Computed values

gas-phase oxidative addition Pt(CH3)2(cod) + H2 → PtH2(CH3)2(cod), cod: 1,5-cyclooctadiene; ωB97X-D3(BJ) (remark: the path may end in a higher isomer of the product); 298 K reaction entropy at 1 bar -128.2 J/(mol K); reaction zero-point energy change ΔE_ZPE 24.1 kJ mol⁻¹
β-Si₃N₄, hydrogen at an interstitial site (Hᵢ), in its lowest form at each charge; DFT-r2SCAN (remark: not checked against measurements); relaxation volume of the defect with charge -1, electron chemical potential at the VBM 4.4 Å^3; ΔV_rel (q = -1, EF = EC) 2.1 Å^3; strain derivative of the defect formation energy, dE_f/dε, for biaxial tension in the (001) plane, q = -1, EF at the VBM -163 meV/%; dE_f/dε for uniaxial stress ∥ [100] (ε > 0 in tension, q = -1, EF = E_VBM, min. over orientations) -100 meV/%; max ∂E_form/∂ε for [100] uniaxial stress, tension positive, maximum taken over orientations, charge state q = -1, εF = VBM -20 meV/%
clean Si-Co-Si trilayer-terminated CoSi₂(111), surface Si atom (bonded to 3 Co, and to N of the adsorbate; 0.1 Å above the adsorbate-free surface's top heavy atom) beside intact adsorbed ZrCp(NMe2)3, coverage 0.91 per nm²; RPBE ΔSCF on r2SCAN+rVV10 geometries (remark: its lab check passed, but had no case like this); silicon 2p3/2 electron binding energy below the Fermi level after calibration against a single experimental peak 99.47 eV; binding energy offset of the silicon 2p3/2 photoemission peak from the substrate's own peak -0.03 eV
(5̄ 3̄ 2̄)//(1 3̄ 6) asymmetric boundary (81°) in MnP-structured RhSi; r2SCAN + Landauer transport (remark: this method missed its lab check on pure metals' clean boundaries; may not be converged); ASR (area-specific resistance) 5.93 fΩ m²; R̄ (incident from (5̄ 3̄ 2̄) grain) 65.1 %; R̄ (incident from (1 3̄ 6) grain) 68.0 %; area-normalized Landauer conductance 0.1122 ×10¹⁵ S/m²
2H-WS2 (space group P63/mmc), interstitial Ti, in the growth that favours it most, with chemical potentials relative to the elements of -2.13 eV for Ti; r2SCAN+rVV10 with HSE06 band edges (remark: a lower state may be missing; an unsure finite-size correction; not checked against measurements); formation energy (charge +4, Fermi level at VBM) 2.88 eV
H⁺ fragment ion production via e⁻ + SiH₂I₂ → SiHI₂ + H⁺ + 2e⁻ in the gas phase; ωB97M-V//ωB97X-D3(BJ) (remark: not checked against measurements); thermochemical onset at 0 K 17.16 eV
α-quartz SiO2(10-10) with 7.6 vicinal silanols per nm², band of the Si-O stretch of OH bonded to Si (mixed with the motion of the slab's own bonds; the lower in wavenumber of 2 such; 5 modes per cell), 1.3 nm² cell; r2SCAN+rVV10 (remark: such values missed their lab check in r2SCAN+rVV10); lower end of the band's harmonic frequency range 897 cm^-1; harmonic wave number of the uppermost mode in the band 919 cm^-1
wurtzite GaN with Zn on 4.17% of the cation sites and Hf on 4.17% of the cation sites, stress-free, one quasi-random Ga44Zn2Hf2N48 cell; DFT-HSE06 (remark: not checked against measurements); c-axis longitudinal speed of sound under open-circuit conditions 7.73 km s⁻¹
amorphous Ni₅₅W₄₅ with one Ni atom replaced by Rh, mean over sites; PBEsol on r2SCAN geometries (remark: not checked against measurements; a learned potential made the glass; sites were chosen for an easy hop of the host's atom); impurity–vacancy binding energy with a neighboring V_Ni (positive values mean attraction) 0.05 eV
reactant complex of the gas-phase reaction Si(CH3)2(N(CH3)2)2 + Si(O)(OSiH3)2 → Si(CH3)2(N(CH3)2)(OSi(OSiH3)2(N(CH3)2)), singlet; second reactant: a molecular model of a silanone, which is an Si=O; surface modeled: silica; r2SCAN-D4//ωB97X-D3(BJ) (remark: not checked against measurements); enthalpy relative to the separated reactants at 298 K -178.3 kJ mol⁻¹
an adlayer of PF3 on Ni/Si-terminated NiSi(010) (axes b < a < c), 1.16 nm² cell; rev-vdW-DF2 (remark: not checked against measurements; the surface itself rearranges; at best metastable in rev-vdW-DF2; a forced packing, past saturation); integral adsorption energy per adsorbate at 6.9 nm⁻² (negative if bound) -0.35 eV
Nb–Ta pair (neutral atoms, isolated), lowest electronic state found, relative to the separate atoms; scalar-relativistic PBE0 (remark: not checked against measurements; lacks spin-orbit coupling, which matters here); interaction energy at a separation of 1.8 Å -1.252 eV; interaction energy at a separation of 2 Å -3.403 eV
hydroxylated α-Al₂O₃(0001) surface with 15.3 bridging OH groups per nm², band of the bend of OH bonded to two Al (the highest in wavenumber of 4 such; one mode per cell) at the reacting site after the step O-H* + O-HfCl3* → (O)2HfCl2* + HCl (earlier: HfCl4 binds at O-H and loses Cl as HCl), 1.4 nm² cell; DFT-PBEsol (remark: such values missed their lab check in r2SCAN+rVV10; the product may have lower forms); band position (harmonic approximation) 1042 cm^-1
Ta(NtBu)(NEt2)3 adsorbed on bare MgO(100), coverage 0.57 per nm², intact; ωB97M-V//r2SCAN+rVV10 (remark: not checked against measurements); adsorption energy (negative if bound) -1.26 eV
amorphous InGaZnO4 (cooled at 3 K/ps), Ga atom (bonded to 4 O; to 5 O without the defect; 2.39 Å from the defect) at an O vacancy (charge 0; the missing O was bonded to 3 Ga; nearest metals Ga at 1.7 Å, Ga at 1.9 Å, Ga at 2.4 Å, Ga at 2.8 Å and Zn at 3.3 Å); DFT-r2SCAN (remark: not checked against measurements; a learned potential made the glass; with the core hole its sign may differ); Ga 1s XPS binding energy shift (initial-state approximation) referenced to the mean of all Ga sites in the defect-free film 0.43 eV; ΔEB(Ga 1s, initial state) with respect to the same site in the defect-free cell 0.35 eV
[112̄]-axis Σ29(423) STGB in fcc-Au; DFT-PBEsol (remark: the same calculation in r2SCAN missed its lab check); excess energy of the grain boundary per unit area 0.500 J/m²
amorphous In-Ga-Zn-O (In:Ga:Zn = 4:2:3), In atom (bonded to 5 O; 3.77 Å from the defect) at an O vacancy holding two H (charge 0; as two H on metals; the missing O was bonded to 3 In; nearest metals In at 1.9 Å, In at 2.2 Å, In at 2.3 Å, Zn at 2.9 Å and Zn at 3.2 Å); DFT-r2SCAN (remark: not checked against measurements; a learned potential made the glass; with the core hole its sign may differ); In 1s XPS binding energy shift (initial-state approximation) referenced to the mean of all In sites in the defect-free film 0.11 eV; ΔEB(In 1s, initial state) with respect to the same site in the defect-free cell -0.03 eV
an isolated pair of neutral Na and Re atoms, lowest electronic state found, relative to the separate atoms; scalar-relativistic Hartree-Fock (remark: not checked against measurements; lacks spin-orbit coupling, which matters here); interaction energy at a separation of 1.5 Å 15.96 eV; interaction energy at a separation of 1.6 Å 11.60 eV; interaction energy at a separation of 1.8 Å 6.566 eV; interaction energy at a separation of 2 Å 3.950 eV; interaction energy at a separation of 2.2 Å 2.327 eV; interaction energy at a separation of 2.4 Å 1.326 eV
freestanding (001)-oriented Hf₀.₅Zr₀.₅O₂ thin film 3 cation layers thick, cut from the ferroelectric orthorhombic Pca2_1 phase, polar axis c, Hf and Zr in alternate planes, with 2 H2O taken up on each face and 1 × (H⁺ taken off on the positive face and H⁺ added on the negative face) per 26 Å² cell; r2SCAN+rVV10 (remark: not checked against measurements); average cation–H₂O bond length for 1-fold coordinated H₂O on the negative polar surface 2.25 Å; mean q_Bader of H₂O bound to 1 cation (P− surface) -0.02 e
pristine Si(100) in the p(2×2) asymmetric-dimer structure, band of the symmetric Si-C stretch of CH3 bonded to Si (one mode per cell) at the reacting site after the step SiMe3Cl → SiMe3* + Cl*, 1.2 nm² cell; DFT-PBEsol (remark: the product may have lower forms); bond length averaged over the stretching bonds 1.877 Å
antipolar orthorhombic (Pbca) ZrO2 with La on 12.5% of the cation sites and F on 6.25% of the anion sites, stress-free, one quasi-random Zr28La4O60F4 cell; DFT-PBEsol (remark: not checked against measurements); shortest axis of the pseudocubic unit cell 5.119 Å; intermediate pseudocubic lattice constant 5.173 Å; longest pseudocubic lattice parameter 5.304 Å
rutile TiO₂, cobalt at an interstitial site (Coᵢ); DD-RSH-CAM; nearest-neighbour Co–O distance, charge state +4 1.78 Å; nearest-neighbour Co–O distance, charge state +3 1.80 Å; nearest-neighbour Co–O distance, charge state +2 1.88 Å; nearest-neighbour Co–O distance, charge state +1 1.90 Å
NiAl(110) with a terrace Cl coverage of 4.3 nm⁻², etch step *NiCl + *Cl → NiCl2(g) (the Ni is an adatom, and takes Cl from the terrace), 0.92 nm² cell; r2SCAN+rVV10 (remark: not checked against measurements; the open-shell product is less sure); overall barrier including desorption (largest rise from any state to a later one) 2.75 eV
an isolated pair of neutral Mg and Cr atoms, lowest electronic state found, head-on collision, by centre-of-mass energy; scalar-relativistic ωB97M-V (remark: not checked against measurements); apsis of the collision at 1000 eV 0.4224 Å; apsis of the collision at 3000 eV 0.2727 Å
a-InGaO (In:Ga = 1:5), Ga atom (bonded to 5 O at 1.88 to 2.02 Å) (the higher in coupling of 2 such), defect-free, quenched sample 2; DFT-r2SCAN (remark: such values missed their lab check; a learned potential made the glass); ⁷¹Ga quadrupole coupling C_Q (eQV_zz/h) 22.3 MHz; quadrupolar asymmetry parameter ηQ 0.31
the aqueous cleavage of the Ge-Ge bond of Ge(OH)3-GeH3 (a cluster model of germanium) by OH⁻, 3 further explicit waters, etchant at 1 mol/L, associative path; ωB97M-V/C-PCM//B3LYP-D4 (remark: this method missed its lab check; the change with temperature is unreliable; ωB97M-V's barriers for Ge and SiGe are far above those from measured etch rates); lg(k/s⁻¹) per bond from Eyring theory at 80 °C and c(etchant) = 1 mol/L 2.3
CCHCHCHC(C)CHC(ads) → CCHC(C)CHCHCC(ads) + H(ads) on Ru(0001) at a CN precoverage of 2.0 nm⁻², 1.02 nm² cell; rev-vdW-DF2; C–H distance in the transition state, breaking bond 1.48 Å; imaginary frequency of the transition state (magnitude, rigid slab) 867 cm^-1; net Bader charge of the adsorbate at the transition state -1.43 e; ZPE difference between transition state and initial state -0.20 eV
gas-phase dissociation MoO2(Me-amd)⁺ → MoO2 + Me-amd⁺ (rearranged), Me-amd: N,N'-dimethylacetamidinato; ωB97M-V//ωB97X-D3(BJ) (remark: not checked against measurements); dissociation energy D_0 5.88 eV
the aqueous cleavage of the Si-N bond of Si(OH)F2-NHSiH3 (a cluster model of silicon nitride) by F⁻, 3 further explicit waters, etchant at 1 mol/L, an alternative to the lowest path found, associative path; ωB97M-V/C-PCM//B3LYP-D4 (remark: this method missed its lab check; ωB97M-V's Si-N barriers are far below those from measured etch rates); Gibbs free energy barrier at 25 °C (largest rise from the reactants or any preceding minimum) 66.4 kJ mol⁻¹
a-InZnO (In:Zn = 1:5), O atom (bonded to 1 In and 3 Zn at 1.92 to 2.16 Å), defect-free, quenched sample 2; HSE06 on r2SCAN geometries (remark: such values missed their lab check; a learned potential made the glass); C_Q (e²qQ/h) of ¹⁷O 2.58 MHz
gas-phase dissociation Ru(EtCp) → Ru + EtCp; B2GP-PLYP-D3(BJ)//ωB97X-D3(BJ) (remark: not checked against measurements; an atom's spin-orbit lowering may be too small); energy required to break the bond at T = 0 K 3.44 eV
Ruddlesden-Popper phase Sr₅Ti₄O₁₃, (001) film at -2% biaxial strain, space group Ccce, the ideal Ruddlesden-Popper cell's axes a ≤ b; DFT-PBEsol (remark: the same calculation in PBEsol on the r2SCAN+rVV10 structure missed its lab check); high-frequency dielectric constant along a 5.92; optical dielectric constant along the b axis 5.92; optical dielectric constant along the c axis 5.61